First-principles data

Task: estimate the r2SCAN+rVV10 result for the band of the Si-H stretch of SiH bonded to three Si (2 modes per cell) beside the reacting site before the step SiH2Cl2(g) → SiH2Cl* + Cl* (at two bonded surface atoms (bare Si and bare Ge)) on otherwise H-covered Si(110) (1.3 nm² cell).
Answer: harmonic wavenumber (intensity-weighted mean) 2141 cm-1, anharmonic wavenumber (Morse estimate) 2061 cm-1 and harmonic wavenumber with D in place of H 1540 cm-1

Task: estimate the DFT-r2SCAN result for a pair made of an In atom occupying a Sn lattice site and a N atom occupying an O lattice site in alpha-SnO (charge 0, Cs symmetry, local vibrational mode: the 2nd highest of 2) (remark: its lab check passed, but had no case like this).
Answer: harmonic wavenumber 573 cm-1 and harmonic wavenumber (¹⁵N in place of ¹⁴N at the defect's N) 560 cm-1

Task: estimate the r2SCAN+rVV10 result for a loss peak (mostly the O-H stretch of hydrogen-bonded OH bonded to Si; the lower in wavenumber of 2 such) in the infrared difference spectrum (after less before, reacting groups only, field normal to the surface, 20 cm-1 line width) of the step Hf-O-H* + SiH(NMe2)3 → Hf-O-SiH(NMe2)2* + HNMe2 (earlier: HfCl4 binds at O-H and loses Cl as HCl, then H2O replaces the grafted group's Cl with OH, releasing HCl (three times)) on OH-terminated α-cristobalite SiO₂(101) with 4.9 single Si-OH groups per nm² (cell area 1.6 nm²) (remark: such values missed their lab check in r2SCAN+rVV10; the product may have lower forms).
Answer: harmonic wavenumber 3331 cm-1

Task: estimate the DFT-PBEsol result for the band of the Si-O stretch of O bonded to Ga and Si (one mode per cell) at the reacting site after the step O-SiH2(NHtBu)* + H2O → O-SiH2(OH)* + tBuNH2 (earlier: SiH2(NHtBu)2 binds at O-H and loses NHtBu as tBuNH2) on a-InGaZnO₄ surface at a coverage of 6.9 OH/nm² (cell area 1.2 nm²) (remark: such values missed their lab check in r2SCAN+rVV10; one small patch, and a learned potential made the glass; the product may have lower forms).
Answer: harmonic wavenumber 984 cm-1

Q: What does r2SCAN+rVV10 give for the band of the Hf-N stretch of NH bonded to Hf and N (mixed with the rock of NH2 bonded to Hf and Si; one mode per cell) at the reacting site after the step N-HfCl3* + N2H4 → N-HfCl2(NHNH2)* + HCl (earlier: HfCl4 binds at N-H and loses Cl as HCl) on β-Si₃N₄(0001) covered with NH₂ (6.0 nm⁻²) and NH (6.0 nm⁻²) (cell area 1.5 nm²) (remark: such values missed their lab check in r2SCAN+rVV10; the product may have lower forms; less sure, as it couples to atoms that were held)?
A: The harmonic wavenumber is 473 cm-1.

Task: estimate the r2SCAN+rVV10 result for the band of the Al-O stretch of OH bonded to two Al (the higher in wavenumber of 2 such; one mode per cell) at the reacting site after the step O-SiMe3* + TiCl4 → O-TiCl3* + SiMe3Cl (earlier: SiMe3(NMe2) binds at O-H and loses NMe2 as HNMe2) on hydroxylated alpha-Al₂O₃ (0001) carrying 15.3 × 10¹⁴ bridging OH/cm² (cell area 1.4 nm²) (remark: such values missed their lab check in r2SCAN+rVV10; the product may have lower forms; less sure, as it couples to atoms that were held).
Answer: harmonic wavenumber 693 cm-1

Task: estimate the HSE06 at r2SCAN's lattice result for a pair made of Si on the C site and a Ti atom occupying a Si lattice site in 4H-SiC (P6₃mc) (4H polytype, charge +3, Cs symmetry, local vibrational mode: the 2nd highest of 6, mostly of atoms other than the defect's Si, in a phonon gap) (remark: its lab check passed, but had no case like this; the ground state's spin is unsure).
Answer: harmonic wavenumber 717 cm-1

Task: estimate the DFT-PBEsol result for a pair made of an O atom occupying a Se lattice site and a vacant W site in 2H-WSe₂ (2H polytype, at the measured lattice, charge -2, C1 but nearly Cs symmetry, local vibrational mode: the highest of 3) (remark: the ground state's spin is unsure).
Answer: harmonic wavenumber (72-site cell, one k-point) 595 cm-1

Q: What does HSE06 at r2SCAN's lattice give for a pair made of a W atom occupying a Hf lattice site and a H interstitial defect in HfZrO₄ (Pc) (polar orthorhombic phase, Hf and Zr in alternate (001) planes, charge +1, C1 symmetry, local vibrational mode: the 2nd highest of 3, a bend or wag of H across its bond to O)?
A: The harmonic wavenumber is 1017 cm-1.

Q: What does rev-vdW-DF2 give for the band of the antisymmetric Rh-O stretch of O bonded to C and three Rh (mixed with the skeletal bend at Rh bonded to O and 9 Rh; the higher in wavenumber of 2 such; one mode per cell) at the reacting site before the step OMe* + H* → MeOH (earlier: MeOH dissociates at a bond to H) on clean Rh(111) (cell area 1.0 nm²) (remark: such values missed their lab check in r2SCAN+rVV10)?
A: The harmonic wavenumber is 344 cm-1.

Task: estimate the r2SCAN+rVV10 result for the band of the skeletal bend at Ru bonded to C and 9 Ru (mixed with the skeletal bend at CH2 bonded to C and three Ru; antisymmetric Ru-C stretch of CH2 bonded to C and three Ru; one mode per cell) at the reacting site after the step ZnEt2 → ZnEt* + Et* on bare Ru(0001) (1.0 nm² cell) (remark: such values missed their lab check in r2SCAN+rVV10; the product may have lower forms).
Answer: harmonic wavenumber 322 cm-1 and harmonic wavenumber with D in place of H 275 cm-1

Task: estimate the RPBE at r2SCAN's lattice result for a pair made of a Hf atom occupying an Y lattice site and a Si atom occupying an Y lattice site in cubic Y₂O₃ (charge -1, C1 symmetry, local vibrational mode: the 2nd highest of 2 found about its light atoms, mainly a stretch of O-Si) (remark: its lab check passed, but had no case like this).
Answer: harmonic wavenumber 681 cm-1

Task: estimate the HSE06 at r2SCAN's lattice result for N on Al's site in wurtzite AlN (P63mc) (charge +3, Cs symmetry, local vibrational mode: the 2nd highest of 2).
Answer: harmonic wavenumber 1053 cm-1

Q: What does DFT-r2SCAN give for a pair made of a Mn atom occupying a Ga lattice site and a Si atom occupying a Ga lattice site in hexagonal GaN (charge +1, Cs symmetry, local vibrational mode: the 4th highest of 8, mainly a stretch of N-Si) (remark: may lie within the host's longitudinal optical band)?
A: The harmonic wavenumber is 766 cm-1, the harmonic wavenumber (³⁰Si in place of ²⁸Si at the defect's Si) is 762 cm-1 and the harmonic wavenumber (¹⁵N in place of ¹⁴N at an N 1.79 Å from the defect's Si) is 751 cm-1.

Task: estimate the rev-vdW-DF2 result for the band of the skeletal bend at N bonded to two C, Hf and Si (mixed with the skeletal bend at Si bonded to two C, N and O; one mode per cell) at the reacting site after the step SiMe2(NMe2)2 → SiMe2(NMe2)* + NMe2* on bare m-HfO₂(1̄11) (cell area 1.3 nm²) (remark: such values missed their lab check in r2SCAN+rVV10; the product may have lower forms).
Answer: harmonic wavenumber 406 cm-1

Q: What does DFT-r2SCAN give for a pair made of a Be atom occupying an In lattice site and an O atom occupying a P lattice site in cubic InP (F4̄3m) (charge +2, Cs symmetry, local vibrational mode: the 7th highest of 8 found about its light atoms, in a phonon gap) (remark: its lab check passed, but had no case like this)?
A: The harmonic wavenumber is 254 cm-1 and the harmonic wavenumber (¹⁸O in place of ¹⁶O at the defect's O) is 253 cm-1.

Q: What does DFT-PBEsol give for the band of the Mo-O stretch of O bonded to Mo and Ti (the higher in wavenumber of 2 such; one mode per cell) at the reacting site after the step MoO2Cl2 → MoO2Cl* + Cl* on TiN(100) (bare) (cell area 1.2 nm²) (remark: such values missed their lab check in r2SCAN+rVV10; the product may have lower forms)?
A: The harmonic wavenumber is 799 cm-1.

Task: estimate the r2SCAN+rVV10 result for the band of the C-H stretch of CH bonded to two C and three W (one mode per cell) at the reacting site after the step RuCp2 → Ru(C5H5)* + C5H5* on clean W(110) (cell area 1.1 nm²) (remark: such values missed their lab check in r2SCAN+rVV10; the product may have lower forms).
Answer: harmonic wavenumber 2893 cm-1, anharmonic wavenumber (Morse estimate) 2750 cm-1 and harmonic wavenumber with D in place of H 2134 cm-1

Q: What does DFT-PBEsol give for the band of the antisymmetric C-H stretch of CH2 bonded to C and N (the lower in wavenumber of 2 such; one mode per cell) at the reacting site after the step Hf(NEtMe)4 → Hf(NEtMe)3* + NEtMe* on p(2×2) buckled-dimer reconstruction of clean Ge(100) (cell area 1.3 nm²) (remark: another conformer than in r2SCAN+rVV10; the product may have lower forms)?
A: The harmonic wavenumber is 2886 cm-1.

Task: estimate the rev-vdW-DF2 result for the band of the skeletal bend at N bonded to two Al and two C (mixed with the symmetric Al-N stretch of N bonded to two Al and two C; one mode per cell) at the reacting site after the step SiMe3* → SiMe2* + Me* (earlier: SiMe3(NMe2) dissociates at its bond to NMe2) on bare Al(111) (1.1 nm² cell) (remark: such values missed their lab check in r2SCAN+rVV10; the product may have lower forms).
Answer: harmonic wavenumber 482 cm-1

Task: estimate the DFT-PBEsol result for the band of the symmetric Si-C stretch of CH3 bonded to Si (one mode per cell) at the reacting site after the step SiMe3(NMe2) → SiMe3* + NMe2* on GaAs(110) (bare) (cell area 1.4 nm²) (remark: the product may have lower forms).
Answer: harmonic wavenumber 614 cm-1

Task: estimate the HSE06 at r2SCAN's lattice result for a Be atom occupying an In lattice site in bixbyite In₂O₃ (Ia3̄) (charge -1, C1 symmetry, local vibrational mode: the highest of 3 found about its light atoms, mainly a stretch of O-Be) (remark: its lab check passed, but had no case like this).
Answer: harmonic wavenumber 789 cm-1

Q: What does DFT-PBEsol give for the band of the Mo-Cl stretch of Cl bonded to Co and Mo (mixed with the symmetric Co-O stretch of O bonded to two Co and Mo; 2 modes per cell) at the reacting site after the step MoO2Cl2 → MoOCl2* + O* on clean Co(0001) (cell area 0.8 nm²) (remark: such values missed their lab check in r2SCAN+rVV10; the product may have lower forms)?
A: The harmonic wavenumber (intensity-weighted mean) is 331 cm-1.

Q: What does PBEsol at r2SCAN's lattice give for a Si atom occupying a Sn lattice site in tetragonal rutile SnO₂ (charge 0, D2h symmetry, local vibrational mode: the 2nd highest of 3, mostly of atoms other than the defect's Si, in a phonon gap) (remark: its lab check passed, but had no case like this; may lie within the host's longitudinal optical band)?
A: The harmonic wavenumber is 402 cm-1.

Task: estimate the DFT-r2SCAN result for F on O's site next to a vacancy of Hf in HfSiO4 (I41/amd) (charge -1, C1 symmetry, local vibrational mode: the 3rd highest of 3 found about its light atoms, in a phonon gap) (remark: its lab check passed, but had no case like this; may lie within the host's longitudinal optical band).
Answer: harmonic wavenumber 715 cm-1 and harmonic wavenumber (¹⁸O in place of ¹⁶O at the defect's O) 707 cm-1

Task: estimate the HSE06 at r2SCAN's lattice result for a pair made of a F interstitial defect and an O interstitial defect in zinc-blende SiGe (an ordered alloy, charge +1, Cs symmetry, local vibrational mode: the highest of 5, mainly a stretch of Si-O).
Answer: harmonic wavenumber (64-site cell, one k-point) 985 cm-1

Q: What does r2SCAN+rVV10 give for the band of the bend of OH bonded to three La (the higher in wavenumber of 2 such; 6 modes per cell) at the reacting site after the step O-H* + MoO2Cl2 → O-MoO2Cl* + HCl on hydroxylated hexagonal La₂O₃(0001) at a coverage of 10.0 OH per nm² (cell area 1.2 nm²) (remark: such values missed their lab check in r2SCAN+rVV10; one of several forms of this termination; the product may have lower forms)?
A: The harmonic wavenumber (intensity-weighted mean) is 585 cm-1 and the harmonic wavenumber with D in place of H is 434 cm-1.

Task: estimate the RPBE at r2SCAN's lattice result for a pair made of a Zr atom occupying a Sc lattice site and a H interstitial defect in cubic Sc₂O₃ (Ia3̄) (charge 0, C1 symmetry, local vibrational mode: the highest of 3).
Answer: harmonic wavenumber (80-site cell, one k-point) 1421 cm-1